CsCl-type LiAu (Pm-3m) was studied in LDA (remark: without LO-TO splitting), where its highest zone-center phonon frequency equals 370 cm-1.